{"compound": "Fe6Co2N", "space_group": "I4/mmm", "method": "GGA-PBEsol", "N(E) within ~0.2 eV of E_F [states/eV per atom]": 0.925, "near-E_F spin polarization [%]": -35.50, "isotropic shear modulus μ (Hill approximation) [GPa]": 92.82, "Young's modulus E in the Hill approximation [GPa]": 240.9, "stiffness matrix element C11 [GPa]": 259.9, "stiffness matrix element C12 [GPa]": 127.8}
{"compound": "In2Al2N3P", "space_group": "P3m1", "system": "(11-20) surface plane, t_film = 8.5 Å", "method": "r²SCAN+SOC", "ionization energy [eV]": 4.72}
{"compound": "lithium niobate-type MgTiO3", "system": "In_Mg, 1 of 8 replaced", "method": "DD-r²SCANH", "calculated HOMO-LUMO energy gap ΔE_HL [eV]": 0.000, "total magnetization of the cell [μB]": 1, "maximum local spin moment [μB]": 0.159}
{"compound": "Ta3Cu2", "space_group": "I4/mmm", "system": "neutral V_Ta (14-fold site), Cu-rich environment, 25 atoms per supercell", "method": "PET-OMat-S (machine-learned potential)", "ΔE_f [eV]": 2.62}
{"compound": "Ra2ScPtO6", "space_group": "Fm-3m", "system": "neutral V_Pt, supercell size: 40 atoms, reference: pure elements", "method": "LDA", "remark": "doubtful: it includes the strain energy of another functional's geometry", "ΔE_f [eV]": 8.23}
{"compound": "YSeF", "space_group": "P63/mmc", "method": "PET-MAD-S 1.6+D3(BJ) (machine-learned potential)", "ΔE_f [eV per atom]": -3.21}
{"compound": "Sr2ZrTaO6", "space_group": "Fm-3m", "method": "r²SCAN+D3(BJ)-ATM", "N(E) within ~0.4 eV of E_F [states/eV per atom]": 0.187}
{"compound": "ZrSn2S5Se", "space_group": "Cm", "system": "sheet, 2 layers", "method": "TASK", "ionization energy [eV]": 6.57}
{"compound": "PtTe", "space_group": "R-3m", "method": "LDA", "N(E) within ~0.4 eV of E_F [states/eV per atom]": 0.458}
{"compound": "Hf6GaSb2", "space_group": "P-62m", "system": "(10-10) surface, 19.4 Å film", "method": "r²SCAN", "mean NN distance [Å]": 2.815, "slab thickness between the outermost nuclei [Å]": 17.66, "minimum nearest-neighbour distance [Å]": 2.666}
{"compound": "YPdAs", "space_group": "P4/nmm", "system": "neutral N_i, supercell size: 24 atoms, reference: pure elements", "method": "PET-MAD-S 1.6 (machine-learned potential)", "ΔE_f [eV]": 0.38}
{"compound": "In3Al2P4As", "space_group": "Imm2", "method": "AM05", "calculated lowest direct bandgap [eV]": 1.253}
{"compound": "Ti5TaIn4", "space_group": "P4/mmm", "system": "(101) surface, 11.7 Å film", "method": "r²SCAN+D3(BJ)-ATM", "remark": "doubtful: it includes the strain energy of another functional's geometry", "γ_surf [J/m²]": 1.94}
{"compound": "MnScBiFeO6", "space_group": "R3", "method": "LAK", "remark": "doubtful: it includes the strain energy of another functional's geometry", "ΔE_f [eV per atom]": -2.16}
{"compound": "CaBiS2Br", "space_group": "C2/m", "system": "(100) surface, 13.2 Å film", "method": "HSE06", "γ_surf [J/m²]": 0.30}
{"compound": "Mg4TiPt5", "space_group": "P4/mmm", "system": "(110) surface plane, t_film = 6.2 Å", "method": "r²SCAN", "work function φ [eV]": 4.25}